Formula & Symmetry & System & Theory & Result \\
\hline
tetragonal Sc$_9$ZrAl$_2$ & No. 123 & neutral Al$_{Sc}$ defect (site 1 of 4), relative to the pure elements, supercell of 24 atoms & PET-OMat-S (machine-learned potential) & energy of formation -0.62 eV \\
Sn2HfF8 & C2/m & - & r2SCAN+rVV10 & direction-averaged hole mass m$_h$ (harmonic mean) 1.106 m_0 \\